When hexagonal NaBe4TaO7 (P63mc) is calculated with r2SCAN, the net magnetization is 0.00 Bohr magnetons per atom. When monoclinic Hf2Zr2MoC5 (C2/m) is calculated with r2SCAN, the net magnetization is 0.00 Bohr magnetons per atom. When tetragonal calcium metatantalate (CaTa2O6) (P42/mnm) is calculated with r2SCAN, the net magnetization is 0.00 Bohr magnetons per atom. We ran HSE06 on monoclinic Ba2SrUO6 (P21/c) and found that its net magnetization is 0.00 Bohr magnetons per atom. We ran r²SCAN0 on triclinic SrSc7In7SnF48 (P1) and found that its net magnetization is 0.00 Bohr magnetons per atom. We ran r2SCAN on rhombohedral Na8UO6 (R-3) (remark: the magnetic order is undecided) and found that its net magnetization is 0.13 Bohr magnetons per atom. When triclinic Ca2La2CuSb4S12 (P1) is calculated with r2SCAN, the net magnetization is 0.00 Bohr magnetons per atom. We ran r²SCAN+U on cubic NaDyCu6O8 (Pm-3) (remark: 4f moments left out) and found that its net magnetization is 0.00 Bohr magnetons per atom. We ran r²SCAN+rVV10 on cubic La4Ge3 (I-43d) and found that its net magnetization is 0.00 Bohr magnetons per atom. When Mn23V2O50 (C2/m) is calculated with r²SCAN+U+rVV10, the net magnetization is 0.95 Bohr magnetons per atom. We ran r2SCAN on Co2GeSb3 (Pm) (remark: the magnetic order is undecided) and found that its net magnetization is 0.00 Bohr magnetons per atom. When monoclinic Zn3SbTe2 (Cc) is calculated with r²SCAN+rVV10, the net magnetization is 0.00 Bohr magnetons per atom. We ran r2SCAN on rhombohedral Lu15In4NbN20 (R3m) and found that its net magnetization is 0.00 Bohr magnetons per atom. When monoclinic TiAl2 (C2/m) is calculated with PBEsol, the net magnetization is 0.00 Bohr magnetons per atom. When orthorhombic Be2GeSiAs4 (P2221) is calculated with r²SCAN+rVV10, the net magnetization is 0.00 Bohr magnetons per atom. When trigonal SnSi35C36 (P3m1) is calculated with HSE06+D3, the net magnetization is 0.00 Bohr magnetons per atom. We ran r2SCAN on CaMg3(TeO3)4 (P-1) and found that its net magnetization is 0.00 Bohr magnetons per atom. When orthorhombic PdGe7V8O32 (Fmm2) is calculated with r²SCAN+U, the net magnetization is 0.00 Bohr magnetons per atom. We ran r2SCAN on orthorhombic LaYMgTeSe3 (Pnma) and found that its net magnetization is 0.00 Bohr magnetons per atom. We ran r2SCAN on orthorhombic CaGe2O5 and found that its net magnetization is 0.00 Bohr magnetons per atom. We ran PBE0 on triclinic GdY7Si8O28 (P1) (remark: the magnetic order is undecided) and found that its net magnetization is 0.16 Bohr magnetons per atom. When trigonal SrMgHgAs2 (P3m1) is calculated with r2SCAN, the net magnetization is 0.00 Bohr magnetons per atom. When Mo2Ga3 (P4/mbm) is calculated with r2SCAN, the net magnetization is 0.00 Bohr magnetons per atom. We ran r2SCAN on cubic WAl12 (Im-3) and found that its net magnetization is 0.00 Bohr magnetons per atom. When orthorhombic TiAsTe4 (Cmc21) is calculated with r²SCAN+D4 (remark: the magnetic order is undecided), the net magnetization is 0.00 Bohr magnetons per atom. When monoclinic zinc ferrite (ZnFe2O4) (P21/m) is calculated with r²SCAN+U, the net magnetization is 0.00 Bohr magnetons per atom. We ran r²SCAN+rVV10 on triclinic GdSc30NbTe16S32 (P1) (remark: the magnetic order is undecided) and found that its net magnetization is 0.06 Bohr magnetons per atom. We ran r2SCAN on cubic Ni6IrCu (Fm-3m) and found that its net magnetization is 0.61 Bohr magnetons per atom. We ran r²SCAN+D4 on monoclinic SbPSeS2 (P21/c) and found that its net magnetization is 0.00 Bohr magnetons per atom. When monoclinic Ag3AuRu2(SO4)6 (C2/m) is calculated with r2SCAN (remark: the magnetic order is undecided), the net magnetization is 0.11 Bohr magnetons per atom. When orthorhombic CsAlGeO4 (Pna21) is calculated with r2SCAN, the net magnetization is 0.00 Bohr magnetons per atom. When monoclinic Ni4VW3O16 (P2) is calculated with r2SCAN, the net magnetization is 0.29 Bohr magnetons per atom.